Compound; Space group; Case; Theory; Remark; Result
amorphous GaZnO_x (Ga/Zn = 1/2); -; "H atom (of a hydroxyl; nearest O at 0.969 and 2.12 Å; its O has Ga at 1.89 Å (which has 4 O), Zn at 2.03 Å (4 O)) at interstitial H (charge -1; as a hydroxyl; nearest metals Ga at 2.5 Å, Zn at 2.6 Å, Ga at 2.7 Å, Zn at 2.7 Å and Zn at 2.7 Å)"; HSE06 on r2SCAN geometries; "such values missed their lab check, which had only other elements; a learned potential made the glass; metals trap two of the electrons, and in HSE06 such forms are almost never as stable as charge +1"; "²H C_Q 0.284 MHz; electric-field-gradient (EFG) asymmetry η 0.07"
otherwise clean Ge(001)-2×1; -; "reaction BCl2* → BCl* + Cl* (decomposition of an adsorbed fragment; the group's Cl moves to a surface Ge atom that is three or more bonds from its site, and its B atom bonds to a surface Ge atom that is bonded to its site) at neighbouring atoms of two dimers in one row (Ge-BCl2 and Ge-Cl), 2.56 nm² cell"; HSE06-D3(BJ)//r2SCAN+rVV10; r2SCAN+rVV10 missed its lab check on barriers; reaction barrier 1.04 eV
rutile SnO2; P42/mnm; Zn on Sn's site, charge +1, spin 3/2, about Cs symmetry, nucleus: O with 2 Sn at 2.15 to 2.16 Å and 1 Zn at 2.36 Å, with the most spin, mean of 2 alike; r2SCAN on HSE06 geometries; a lower, rearranged state exists; "¹⁷O quadrupole coupling constant -12.6 MHz; local spin population from Voronoi analysis 0.852 electrons"
CH₂CH₂I adsorbed on CO-precovered Rh(111) with 9.9 CO per nm²; -; 1.01 nm² of surface per periodic cell; rev-vdW-DF2; -; "shortest interfacial C–Rh bond, adsorbate C to surface Rh 2.19 angstrom; shortest interfacial I–Rh bond, adsorbate I to surface Rh 2.70 angstrom; d_C–H of the adsorbed species 1.09 angstrom; C–C bond length in the adsorbate 1.47 angstrom; d_C–I of the adsorbed species 2.26 angstrom"
hexagonal gallium(III) nitride; -; Cd-Si pair (Cd_Ga–Si_Ga), charge 0, C1 symmetry, local vibrational mode: the 3rd highest of 10 found about its light atoms, mainly a stretch of N-Si; DFT (r2SCAN); "the defect has a further local mode, which wasn't calculated; may lie within the host's longitudinal optical band"; "ν_harm 770 1/cm; harmonic frequency with the defect's ²⁸Si replaced by ³⁰Si 766 1/cm; mode wavenumber in the harmonic approximation (one N 1.78 Å from the defect's Si labelled as ¹⁵N rather than ¹⁴N) 756 1/cm"
a Ge dangling bond (backed by two Si and one Ge) near the interface of SiO2 on relaxed Si0.5Ge0.5(001); -; 0.9 Å into the Si0.5Ge0.5 from interface 1, total charge 0, reaction: Ge-H + H′2 → Ge-H′ + HH′; HISS; "one path at one site in one model; HSE06 and r2SCAN have different tops; the same calculation in HSE06 missed its lab check"; transition-state energy E_TS referenced to the isolated neutral passivated dangling bond and H₂(g) 3.07 eV
glassy In₂O₃; -; "In atom (bonded to 6 O; 3.85 Å from the defect) at an O vacancy holding one H (charge +1; as H on metal; the missing O was bonded to 4 In; nearest metals In at 2.2 Å, In at 2.3 Å, In at 2.3 Å, In at 2.6 Å and In at 3.9 Å)"; HSE06 on r2SCAN geometries; "such values missed their lab check, which had only other elements; a learned potential made the glass"; ¹¹⁵In nuclear quadrupole coupling constant (C_Q) 185 MHz
an O vacancy near the interface of amorphous Al2O3 on amorphous SiO2; -; 0.9 Å into the amorphous SiO2 from interface 1, total charge 0, reaction: Si-Si + HF → Si-F + H-Si; RPBE; "one path at one site in one model; not checked against measurements"; "forward reaction barrier 1.99 eV; barrier height for the reverse reaction 1.69 eV; reaction energy (negative = exothermic) 0.31 eV"